We ran PBEsol+SOC on Cu3Pd2Ni2Ti in #99 (at the lattice parameters of MnNi2Pd2Cu3) and found that its density of states within about 0.2 eV of the Fermi level is 0.320 states/eV per atom.
We ran DFT-r2SCAN on Sn4CuPd2 in #166 (under biaxial strain of +3% in the (11-20) plane) and found that its density of states within about 0.2 eV of the Fermi level is 0.367 states/eV per atom, its energy relative to the unstrained cell is 11.94 meV/atom and its mean in-plane stress, positive in tension is 2.837 GPa.
We ran LAK on Pt4ScMgGe2 in #38 and found that its density of states within about 0.2 eV of the Fermi level is 0.300 states/eV per atom.
We ran PBEsol+SOC on Ag2U in #63 and found that its density of states within about 0.2 eV of the Fermi level is 2.306 states/eV per atom, its largest spin moment on one atom is 2.348 μB and its largest orbital moment on one atom, in size is 2.849 μB.
When TaW2S2Se2Te2 in #156 is calculated with r2SCAN+D3(BJ), the density of states within about 0.2 eV of the Fermi level is 0.493 states/eV per atom.
When LaZn2 in #227 (at the lattice parameters of Zn2Gd) is calculated with DFT-PBEsol (remark: doubtful: the average over energy may be far from the value at the Fermi level itself, and can even change the other way), the density of states within about 0.2 eV of the Fermi level is 0.432 states/eV per atom.
When MnNi2Al in P4/mmm is calculated with DFT-PBEsol, the density of states within about 0.2 eV of the Fermi level is 0.512 states/eV per atom, the mean Fermi velocity is 3.653 10⁵ m/s, the spin polarisation near the Fermi level is -36.37 %, the shear modulus (Hill average) is 80.04 GPa, the Young's modulus (Hill average) is 208.6 GPa and the largest spin moment on one atom is 3.272 μB.
We ran r2SCAN+rVV10 on ZnGeSe in #156 (at the lattice parameters of HgGeSe) and found that its density of states within about 0.2 eV of the Fermi level is 0.229 states/eV per atom and its mean Fermi velocity is 4.961 10⁵ m/s.
When Al6W2Nb in #21 (P = 6 GPa) is calculated with DFT-PBEsol, the density of states within about 0.2 eV of the Fermi level is 0.748 states/eV per atom.
We ran SG4 on Nb2PdSe6 in #12 (under biaxial strain of -0.5% in the (100) plane) and found that its density of states within about 0.2 eV of the Fermi level is 0.226 states/eV per atom.
We ran mBEEF on AgSmSe2 in R-3m (on the lattice of NaSmSe2) and found that its density of states within about 0.2 eV of the Fermi level is 0.785 states/eV per atom, its mean Fermi velocity is 1.900 10⁵ m/s, its spin polarisation near the Fermi level is 94.59 % and its largest spin moment on one atom is 5.322 μB.
When MoWTaS6 in #8 is calculated with LDA (VWN) (remark: doubtful: the average over energy may be far from the value at the Fermi level itself, and can even change the other way), the density of states within about 0.2 eV of the Fermi level is 0.314 states/eV per atom.